First-principles data

When TaPd2(0 0 1) (Immm) is calculated with the study of adsorption in BEEF-vdW (on RPBE's structures), the BEEF-vdW ensemble uncertainty in the O adsorption energy is 0.20 eV.
We ran the study of adsorption in BEEF-vdW (on RPBE's structures) on YTl2(1 3 1) (Cmmm) (slab: large) and found that its BEEF-vdW ensemble uncertainty in the O adsorption energy is 0.57 eV.
We ran the study of adsorption in BEEF-vdW (on RPBE's structures) on hexagonal TaB2(0001) (slab: large) and found that its BEEF-vdW ensemble uncertainty in the O adsorption energy is 0.31 eV.
When Pd6ZnBi(1 1 2) (P4/mmm) is calculated with the study of adsorption in BEEF-vdW (on RPBE's structures), the BEEF-vdW ensemble uncertainty in the O adsorption energy is 0.24 eV, the Bayesian error estimate for the CO adsorption energy (BEEF-vdW) is 0.21 eV and the BEEF-vdW ensemble uncertainty in the adsorption energy difference between O and CO is 0.33 eV.
When W2Co21B6(1 1 1) (Fm-3m) is calculated with the study of adsorption in BEEF-vdW (on RPBE's structures), the BEEF-vdW ensemble uncertainty in the O adsorption energy is 0.16 eV.
When Fe3In(1 1 1) (Pm-3m) is calculated with the study of adsorption in BEEF-vdW (on RPBE's structures), the BEEF-vdW ensemble uncertainty in the O adsorption energy is 0.27 eV.
We ran the study of adsorption in BEEF-vdW (on RPBE's structures) on TaMoN(0 0 1) (P4/nmm) and found that its BEEF-vdW ensemble uncertainty in the O adsorption energy is 0.40 eV.
When Sr2Cu3O5(0 1 0) (Cmmm) (slab: large) is calculated with the study of adsorption in BEEF-vdW (on RPBE's structures), the BEEF-vdW ensemble uncertainty in the O adsorption energy is 0.14 eV.
We ran the study of adsorption in BEEF-vdW (on RPBE's structures) on Sc3Se(0 3 1) (Pnma) (slab: large) and found that its BEEF-vdW ensemble uncertainty in the O adsorption energy is 0.39 eV.
When Pt3Ge(1 0 1) (I4/mcm) is calculated with the study of adsorption in BEEF-vdW (on RPBE's structures), the BEEF-vdW ensemble uncertainty in the O adsorption energy is 0.18 eV, the Bayesian error estimate for the CO adsorption energy (BEEF-vdW) is 0.18 eV and the BEEF-vdW ensemble uncertainty in the adsorption energy difference between O and CO is 0.27 eV.
We ran the study of adsorption in BEEF-vdW (on RPBE's structures) on LuFe2Co(0001) (R-3m) and found that its BEEF-vdW ensemble uncertainty in the O adsorption energy is 0.19 eV, its BEEF-vdW ensemble uncertainty in the C adsorption energy is 0.36 eV and its BEEF-vdW ensemble uncertainty in the adsorption energy difference between C and O is 0.42 eV.
We ran the study of adsorption in BEEF-vdW (on RPBE's structures) on the (111) surface of Sc2Co21B6 (Fm-3m) and found that its BEEF-vdW ensemble uncertainty in the O adsorption energy is 0.22 eV.
We ran the study of adsorption in BEEF-vdW (on RPBE's structures) on Zr3AlN(1 3 0) (Cmcm) and found that its BEEF-vdW ensemble uncertainty in the O adsorption energy is 0.28 eV.
We ran the study of adsorption in BEEF-vdW (on RPBE's structures) on Y5Ge3(0001) (P63/mcm) and found that its BEEF-vdW ensemble uncertainty in the O adsorption energy is 0.47 eV.